DFT results

Formula & Symmetry & Case & Method & Remark & Calculated band gap [eV] & measured \\
\hline
V(PO4)F & C2/c & - & HSE06 & - & 2.87 & - \\
CaMnSe2 & P-4m2 & - & HSE06 & - & 3.19 & - \\
orthorhombic barium thorium selenide (Ba$_{2}$ThSe$_{4}$) & Pbam & - & DD-RSH-CAM with spin-orbit coupling & - & 3.18 & - \\
tetragonal GdSeF & P4/nmm & - & HSE06 & - & 1.82 & - \\
monoclinic indium bismuth selenide (In$_{2}$BiSe) & P2$_{1}$/c & - & HSE06 & without spin-orbit coupling & 0.06 & - \\
orthorhombic Y$_{4}$C$_{2}$F & Imma & - & HSE06 & - & 0.00 & - \\
CsScTe2 & R-3m & - & HSE06 & - & 1.61 & - \\
hexagonal Sn$_{6}$SiO$_{8}$ & P6$_{3}$mc & - & HSE06 & - & 2.43 & - \\
orthorhombic Sc$_{4}$CP$_{2}$ & Pbam & - & r2SCAN & - & 0.00 & - \\
rhombohedral Ge$_{2}$Te$_{3}$ & R$\bar{3}$m & - & vdW-DF3-opt2 & - & 0.00 & - \\
Ba3ZrF10 & Cmcm & - & HSE06 & - & 8.28 & - \\
orthorhombic silver cadmium vanadium oxide (AgCdVO$_{4}$) & Pnma & - & HSE06 & - & 3.54 & - \\
tetragonal barium copper oxide (BaCu$_{2}$O$_{2}$) & I4$_{1}$/amd & permittivity: HSE06 & an optimally tuned hybrid with spin-orbit coupling and HSE06's permittivity & - & 3.20 & - \\
cubic AuIn intermetallic & Pm$\bar{3}$m & - & r2SCAN & - & 0.00 & AuIn (phase not stated): band gap 0 eV (a metal, no gap) \\
PbSnO4 & P3121 & - & HSE06 & - & 2.24 & - \\
monoclinic Sn$_{3}$S$_{2}$Br$_{2}$ & C2/m & - & HSE06 & - & 1.35 & - \\